Simulation summary

1. K2TeF7 (C2/c): hybrid DFT (HSE06) computed VBM–CBM gap 1.60 eV
2. HgSiF6 (R-3): DFT (r2SCAN) computed VBM–CBM gap 3.74 eV
3. Pt2RhCoLa8 (P2/m): DFT (r2SCAN) computed VBM–CBM gap 0.00 eV
4. BiMg2CaAs (P3m1): r2SCAN+rVV10 computed VBM–CBM gap 1.13 eV
5. Al3Ni2U (P6/mmm): DFT (r2SCAN) computed VBM–CBM gap 0.00 eV [lab value: band gap 0 eV (hexagonal, a metal, no gap)]
6. Ca3PtCu3 (C2/m): DFT (r2SCAN) computed VBM–CBM gap 0.00 eV
7. RaCo3V2O10H2 (R-3m): hybrid DFT (HSE06) computed VBM–CBM gap 3.69 eV
8. Zn2RbSbH2 (Cmcm): hybrid DFT (HSE06) computed VBM–CBM gap 2.23 eV
9. double perovskite MoNiBa2O6: hybrid DFT (HSE06) computed VBM–CBM gap 3.65 eV
10. TiRbBr3 (P-1): hybrid DFT (HSE06) computed VBM–CBM gap 2.65 eV
11. LuRbF4 (Cmcm): hybrid DFT (HSE06) computed VBM–CBM gap 8.14 eV
12. NpCe3Rb4S8 (R-3m): hybrid DFT (HSE06) computed VBM–CBM gap 2.00 eV